crystal	case	method	remark	smallest pseudocubic lattice constant [angstrom]	intermediate pseudocubic lattice constant [angstrom]	long-axis lattice parameter of the pseudocubic cell [angstrom]
lanthanum and chlorine co-doped monoclinic ZrO₂ (P21/c) with cation-site and anion-site dopant fractions of 6.25% and 3.12% respectively	0 GPa, Zr₃₀La₂O₆₂Cl₂ quasirandom supercell, single configuration	HSE06	not checked against measurements	5.193	5.298	5.322
antipolar orthorhombic (Pbca) ZrO2 with Se on 6.25% of the anion sites	stress-free, Zr32O60Se4 cell	PBEsol	not checked against measurements	5.101	5.142	5.343
Zn-substituted Pbca ZrO₂ (antipolar orthorhombic), Zn/(all cations) = 3.12%, compensating O vacancy site fraction = 1.56%	epitaxially strained to the (111) plane of the polar phase at -2% biaxial strain, in its own lowest-energy orientation, single Zr₃₁ZnO₆₃ SQS	PBEsol	not checked against measurements	4.996	5.051	5.209
tetragonal (P42/nmc) HfO₂ co-doped with 3.12 at.% Sc and 3.12 at.% V (cation basis)	0 GPa, Hf₃₀ScVO₆₄ quasirandom supercell, single configuration	HSE06	not checked against measurements; the tetragonal cell is distorted, and is tetragonal only on average	5.061	5.085	5.209